We ran r2SCAN+rVV10 on the (20-1) surface of Ga2Se5 in C2/m and found that its E$_{vac}$ − E$_{VBM}$ is 5.52 eV.
We ran r2SCAN+rVV10 on the (110) surface of Rb2Te5 in C2/m and found that its E$_{vac}$ − E$_{VBM}$ is 3.80 eV.
We ran r²SCAN on a (01-12)-oriented Sc$_2$(CN$_2$)$_3$ surface in R-3c, no. 167 and found that its E$_{vac}$ − E$_{VBM}$ is 6.62 eV.
When a (10-10)-oriented Rb$_2$LiAlH$_6$ surface in P-3m1, no. 164 is calculated with r²SCAN, the E$_{vac}$ − E$_{VBM}$ is 3.39 eV.
We ran r²SCAN on a (210)-oriented LiSrSb surface in Pnma, no. 62 and found that its E$_{vac}$ − E$_{VBM}$ is 4.00 eV.
When a (10-14)-oriented ilmenite MgTiO$_3$ surface is calculated with r²SCAN, the E$_{vac}$ − E$_{VBM}$ is 7.20 eV.
We ran r2SCAN+rVV10 on a (100)-oriented SbI surface in C2/m, no. 12 and found that its E$_{vac}$ − E$_{VBM}$ is 5.49 eV.
When a (10-11)-oriented SrCd$_2$As$_2$ surface in P-3m1, no. 164 is calculated with r2SCAN+rVV10, the E$_{vac}$ − E$_{VBM}$ is 3.96 eV.